crystal  space group  method  remark  result
Li2LaScTe4  P2/m, #10  r2SCAN meta-GGA  -  a-axis length 7.480 Å; lattice parameter b 4.367 Å; lattice constant c 7.596 Å; theoretical density 5.029 g/cm³; average nearest-neighbour interatomic distance 3.026 Å; lattice angle β of the conventional cell 109.6 degrees
K2NaVO8  I-42m  MACE-MPA-0 (machine-learned potential)  doubtful: it relaxed to a cell whose proportions differ from the given one's by over 8%  Voigt–Reuss–Hill shear modulus 8.85 GPa; Hill Young's modulus EH 24.61 GPa; c11 82.60 GPa; c12 25.08 GPa; c13 30.43 GPa; c33 34.34 GPa